Computed values

formula	symmetry	system	method	remark	result
cubic Cs2PoBr6	Fm-3m	mobile electrons	HSE06+SOC	-	Seebeck coefficient α for a doping density of 1e+18/cm³ at 600 K -678 μV K⁻¹; Seebeck coefficient α for a doping density of 1e+19/cm³ at 600 K -481 μV K⁻¹; Seebeck coefficient α for a doping density of 1e+20/cm³ at 600 K -287 μV K⁻¹; Seebeck coefficient α for a doping density of 1e+21/cm³ at 600 K -101 μV K⁻¹
trigonal barium magnesium ruthenium oxide (Ba3MgRu2O9)	P-3m1	-	r²SCAN	-	rms atomic displacement of barium per Cartesian direction at 0 K 0.034 Å; rms atomic displacement of magnesium per Cartesian direction at 0 K 0.051 Å; rms atomic displacement of ruthenium per Cartesian direction at 0 K 0.029 Å; rms atomic displacement of oxygen per Cartesian direction at 0 K 0.057 Å
rhombohedral tantalum carbide (Ta3C2)	R-3m	-	PBEsol+SOC	-	electron-phonon coupling parameter λep 0.35; relative contribution of the three lowest phonon branches to λ 26 %; SC transition temperature (Tc) 0.13 K; anisotropic Tc 0.12 K; McMillan Tc 0.16 K; Tc (Allen-Dynes) 0.16 K
hexagonal Sc2S3O9	P63/m	-	HSE	-	high-frequency dielectric constant ε∞ 2.79; refractive index n 1.67; optical anisotropy Δn 0.076; normal-incidence reflectivity from ε∞ 0.063; electronic polarizability αe 19.1 Å³ per formula unit
rhombohedral NbCu3SeS3	R3m	T = 600 K	r²SCAN	-	phonon frequency at 50% of cumulative κ_lat (grain size 100 nm) 45 cm⁻¹; phonon frequency at 90% of cumulative κ_lat (grain size 100 nm) 70 cm⁻¹
anti-K2NiF4-type Bi2Ca4O	-	-	r²SCAN+rVV10	-	Ca phonon band center 172 cm⁻¹; Bi phonon band center 76 cm⁻¹; O phonon band center 290 cm⁻¹
double perovskite HfMgLa2O6	-	T = 600 K	r²SCAN	-	lattice thermal conductivity along the a axis within a single 100 nm grain 1.9 W/(m·K); b-axis κph within one 100 nm crystallite 1.7 W/(m·K); κL ∥ c (within one 100 nm grain) 1.9 W/(m·K)
triclinic MnMgB2O5	P-1	T = 600 K	r²SCAN+U	-	third- to second-order force ratio F3/F2 in percent at classical thermal displacements 19; 4ph percentage of the scattering rate of heat-carrying modes 19; percentage contribution of tunneling to thermal conductivity 25
HfV2Ga4	I4/mmm	-	r²SCAN	-	mean Hf on-site force constant 147 N/m; mean V on-site force constant 180 N/m; mean Ga on-site force constant 145 N/m
orthorhombic CaScO4B	Pnma	-	r²SCAN	-	square root of the a-axis mean-square displacement of Ca at 298 K 0.071 Å; rms displacement u_rms of Ca along [010] at T = 298 K 0.076 Å; r.m.s. amplitude of thermal vibration of Ca along the c-axis at T = 298 K 0.086 Å; square root of the a-axis mean-square displacement of Sc at 298 K 0.069 Å; rms displacement u_rms of Sc along [010] at T = 298 K 0.069 Å; r.m.s. amplitude of thermal vibration of Sc along the c-axis at T = 298 K 0.091 Å
θ-Al2O3	C2/m	-	r²SCAN	-	Al phonon band center 451 cm⁻¹; O phonon band center 532 cm⁻¹
orthorhombic magnesium zirconium nitride (MgZrN2)	Pnma	T = 600 K	r²SCAN	-	phononic part of the thermal conductivity 10 W/(m·K); isotopically pure lattice thermal conductivity 10 W/(m·K); lattice contribution to the thermal conductivity with 100 nm grains 6.2 W/(m·K); phonon thermal diffusivity 3.5 mm²/s; isochoric heat capacity per unit volume 2.87 MJ/(m³ K); heat-capacity-weighted relative anharmonic linewidth (% of phonon frequency) 2.6
cubic lanthanum rhodium boride (LaRh3B)	Pm-3m	-	r²SCAN	without LO-TO splitting	top zone-centre optical mode 450 cm⁻¹
monoclinic indium vanadate	C2/m	mobile electrons	HSE06+SOC	-	Seebeck coefficient α for a doping density of 1e+18/cm³ at 900 K -759 μV K⁻¹; Seebeck coefficient α for a doping density of 1e+19/cm³ at 900 K -560 μV K⁻¹; Seebeck coefficient α for a doping density of 1e+20/cm³ at 900 K -362 μV K⁻¹; Seebeck coefficient α for a doping density of 1e+21/cm³ at 900 K -163 μV K⁻¹
orthorhombic KMgAsO4·6H2O	Pmn21	hole-type charge carriers	HSE06+SOC	The holes are so heavy that they may hop rather than move in bands, which the calculation assumes	Seebeck coefficient α for a doping density of 1e+18/cm³ at 600 K 877 μV K⁻¹; Seebeck coefficient α for a doping density of 1e+19/cm³ at 600 K 678 μV K⁻¹; Seebeck coefficient α for a doping density of 1e+20/cm³ at 600 K 480 μV K⁻¹; Seebeck coefficient α for a doping density of 1e+21/cm³ at 600 K 281 μV K⁻¹
monoclinic barium gallium hydride (BaGaH5)	P21	hole-type charge carriers	r²SCAN+SOC	-	Seebeck coefficient α for a doping density of 1e+18/cm³ at 600 K 599 μV K⁻¹; Seebeck coefficient α for a doping density of 1e+19/cm³ at 600 K 402 μV K⁻¹; Seebeck coefficient α for a doping density of 1e+20/cm³ at 600 K 215 μV K⁻¹; Seebeck coefficient α for a doping density of 1e+21/cm³ at 600 K 86 μV K⁻¹